Simulation summary

TiWCu (space group P4/nmm)
functional: r2SCAN
length of lattice vector a: 3.145 angstrom
unit cell dimension c: 8.841 angstrom
density: 11.21 g/cm³
avg. NN distance r$_{NN}$: 2.632 angstrom

Ir$_{3}$Si$_{2}$ (space group C2/m, #12)
functional: r2SCAN
length of lattice vector a: 6.889 angstrom
length of lattice vector b: 3.982 angstrom
unit cell dimension c: 5.142 angstrom
density: 14.90 g/cm³
avg. NN distance r$_{NN}$: 2.411 angstrom
Ir–neighbour distance averaged over the 11 closest atoms: 2.682 angstrom
measured: Ir3Si2 (hexagonal, P63/mmc): density = 15.22 g/cm³

Hf$_{2}$MoPt (space group Fm$\bar{3}$m, #225)
functional: r2SCAN
length of lattice vector a: 6.579 angstrom
density: 15.12 g/cm³
avg. NN distance r$_{NN}$: 2.849 angstrom

ordered In$_{0.5}$Ga$_{0.5}$P$_{0.25}$Sb$_{0.75}$ (space group Cm, #8), external pressure of 4.5 GPa
functional: r2SCAN
length of lattice vector a: 14.14 angstrom
length of lattice vector b: 4.267 angstrom
unit cell dimension c: 7.392 angstrom
density: 5.787 g/cm³
avg. NN distance r$_{NN}$: 2.507 angstrom
shortest bond length from Ga to its first coordination sphere: 2.322 angstrom

ordered Ga$_{0.75}$Al$_{0.25}$As$_{0.5}$Sb$_{0.5}$ (space group Pmm2, #25), ε$_{biax}$ = +1.6% in the (100) plane
functional: HSE06
length of lattice vector a: 4.153 angstrom
length of lattice vector b: 4.254 angstrom
unit cell dimension c: 12.01 angstrom
density: 4.925 g/cm³
avg. NN distance r$_{NN}$: 2.549 angstrom
shortest bond length from Al to its first coordination sphere: 2.508 angstrom

CaCd3Al (space group I4mm), at 2 GPa
functional: r2SCAN
length of lattice vector a: 4.378 angstrom
unit cell dimension c: 12.08 angstrom
density: 5.800 g/cm³
avg. NN distance r$_{NN}$: 2.792 angstrom
average first-shell bond length around the Cd site: 2.795 angstrom

Ga$_{2}$AlP$_{3}$ (space group I$\bar{4}$m2, #119), ε$_{biax}$ = -0.75% in the (001) plane
functional: r2SCAN
length of lattice vector a: 3.831 angstrom
unit cell dimension c: 16.47 angstrom
density: 3.563 g/cm³
avg. NN distance r$_{NN}$: 2.356 angstrom
shortest bond length from P to its first coordination sphere: 2.355 angstrom
longest P bond length in the first coordination shell: 2.358 angstrom

Mg$_{4}$SnTe$_{5}$ (space group Immm, #71)
functional: r2SCAN
length of lattice vector a: 4.256 angstrom
length of lattice vector b: 6.090 angstrom
unit cell dimension c: 21.36 angstrom
density: 5.121 g/cm³
avg. NN distance r$_{NN}$: 2.983 angstrom